Computed values

HSE06+D3(BJ) gives a nanosheet of Ti2CF2 MXene (number of layers: 2) a vacuum work function of 4.5 eV.
r2SCAN meta-GGA predicts that a (001)-oriented orthorhombic WTa2Ge6 surface (space group C222) (t_film = 20.1 Å) has a vacuum work function of 4.3 eV.
rev-vdW-DF2 predicts that a film, in (110) orientation, of AlHf (~12 Å thick, outermost Hf replaced by Ta) has a vacuum work function of 4.1 eV.
r2SCAN meta-GGA gives a film, in (001) orientation, of Ni3La2Si2 (≈12-Å-thick layer with the outermost Ni substituted by Pt, indices in the ordered crystal's lattice basis) a vacuum work function of 4.2 eV.
DFT (PBEsol) predicts that a (100)-oriented tetragonal TaTi4N4 surface (space group I4/m) (t_film = 13.3 Å) has a vacuum work function of 3.0 eV.
DFT (PBEsol) predicts that a film, in (001) orientation, of MnZrGe (slab thickness of about 14 Å, surface indexed in the ordered cell) has a vacuum work function of 3.4 eV.
r2SCAN meta-GGA gives a (010)-oriented monoclinic CuP4 surface (space group P2_1/c) (t_film = 7.3 Å) a vacuum work function of 5.2 eV.
DFT (PBEsol) predicts that a (001)-oriented orthorhombic VIn2O5 surface (space group Cmcm) (t_film = 10.3 Å) has a vacuum work function of 4.5 eV.
DFT (PBEsol) gives a (100)-oriented tetragonal Al3V5 surface (space group I-4m2) (t_film = 3.7 Å) a vacuum work function of 4.2 eV.
HSE06 hybrid DFT gives a (11-20)-oriented rhombohedral AlGaIrCa surface (space group R3m) (t_film = 4.3 Å) a vacuum work function of 3.1 eV.
HSE06 hybrid DFT predicts that a (100)-oriented orthorhombic Ga2Pd2Ba3 surface (space group Immm) (t_film = 8.7 Å) has a vacuum work function of 2.6 eV.
DFT (PBEsol) predicts that a (101)-oriented tetragonal Pt4IrSc5 surface (space group P4/mmm) (t_film = 12.8 Å) has a vacuum work function of 3.7 eV.
r2SCAN+SOC gives a (110)-oriented tetragonal CuLa3 surface (space group P4/mmm) (t_film = 7.7 Å) a vacuum work function of 2.8 eV.
MS0 predicts that Bi_Te in a sheet of ScTeI (1 of 12 replaced) has a vacuum work function of 5.3 eV.
HSE06 hybrid DFT predicts that a (110)-oriented monoclinic Zr6C3O2 surface (space group C2/m) (t_film = 4.7 Å) has a vacuum work function of 3.3 eV.
DFT-LDA gives a (010)-oriented monoclinic NiVGe surface (space group P2_1/m) (t_film = 8.1 Å) a vacuum work function of 4.8 eV.
HSE06 hybrid DFT predicts that a (0001)-oriented rhombohedral titanium aluminide surface (space group R-3m) (t_film = 9.1 Å) has a vacuum work function of 4.3 eV.
HSE06 hybrid DFT gives Sb_Se (site 1 of 3) in a sheet of ordered HfS0.5Se1.5 (1 of 18 replaced) a vacuum work function of 5.6 eV.
HSE06 hybrid DFT gives a (10-11)-oriented rhombohedral Ag2Pt3 surface (space group R-3m) (t_film = 9.6 Å) a vacuum work function of 4.9 eV.
DFT (PBEsol) gives a (100)-oriented orthorhombic Sc3CAs surface (space group Cmcm) (t_film = 5.3 Å) a vacuum work function of 3.1 eV.
DFT (PBEsol) gives a (100)-oriented tetragonal GaRh2CaGe surface (space group P4/nmm) (t_film = 6.2 Å) a vacuum work function of 4.2 eV.
r2SCAN meta-GGA predicts that the (110) surface of Ti4CO (space group I41md) (4.9 Å film) has a vacuum work function of 3.3 eV.
r2SCAN+D3(BJ)-ATM gives a (11-20)-oriented hexagonal AuV4C2S surface (space group P-6m2) (t_film = 7.5 Å) a vacuum work function of 4.3 eV.
rVV10 gives the (110) surface of Ta2MnFe (space group P4/mmm) (8.6 Å film) (remark: doubtful) a vacuum work function of 5.0 eV.